DFT results

Within DFT-PBEsol, NaYIn2Br6 [R3] (remark: doubtful) is found to have a hole effective mass (harmonic mean over directions) of 5.281 m_e.

TaIrCo4 [F-43m] ((001) biaxial strain, ε = -0.75%) was studied in HISS (remark: doubtful: the cells may be in different spin or electronic states, so their differences needn't come from the stated change), where its magnetic moment per atom equals 1.32 μ_B/atom.

high-pressure clinoenstatite (MgSiO3) was studied in mBEEF, where its median photon energy of the optical transitions equals 13.94 eV.

Within SevenNet-l3i5 (machine-learned potential), HfNb3In2 [P1] ((001) biaxial strain, ε = -3%) is found to have a mean atomic volume of 19.6 Å³/atom.

MnTiCl6 [R-3] was studied in DFT-PBEsol, where its mean atomic volume equals 21.6 Å³/atom.

Within r²SCAN+D3(BJ), 4Hc-TaSe2 ((0001) biaxial strain, ε = -0.5%) is found to have a computed bandgap of 0.00 eV. As measured, unstrained TaSe2 (phase not stated) has a band gap of 0 eV (a metal, no gap).

Within BEEF-vdW, Zr2CdC [P6_3/mmc] is found to have a computed bandgap of 0.00 eV.

Ti2NbAl5 [I4/mmm] was studied in DFT-r2SCAN, where its mean atomic volume equals 15.8 Å³/atom.

Within DFT-r2SCAN, ilmenite CdSnO3 [R-3] (ε_[11-20] = +2%, uniaxial) is found to have a mean atomic volume of 13.1 Å³/atom.

Pt3S2Se2Te2 [P3m1] was studied in r²SCAN+D3(BJ), where its a equals 3.787 Å, its unit-cell parameter c equals 15.27 Å, its crystal density equals 9.300 g/cc and its average distance from each atom to its closest neighbor equals 2.527 Å.

Ta2PtNiCu2Al2 [P-4m2] was studied in DFT-HSE06 (remark: without LO-TO splitting), where its ω_max(Γ) equals 311 cm⁻¹.

ZnPd2In [P4/mmm] was studied in vdW-DF-cx, where its bulk elastic modulus equals 143 GPa.

C10H12N2S4 [P-1] was studied in HSE06+D3(BJ) (remark: doubtful: it includes the strain energy of another functional's geometry), where its ΔHf equals -0.09 eV per atom.

Within PET-OMAD-S (machine-learned potential), YRh2Zn3 [P6/mmm] is found to have a min. optical phonon freq. at Γ (imag. as negative) of 82.14 cm⁻¹.

HfZr3Se6Te2 [P3m1] (pressure: 3 GPa) was studied in r²SCAN-L, where its near-Fermi-level density of states (DOS, window half-width ≈ 0.4 eV) equals 0.208 states/eV per atom.

Within r²SCAN+D3(BJ), HfZrVTe6 [R3] is found to have a magnetic moment per atom of 0.19 μ_B/atom.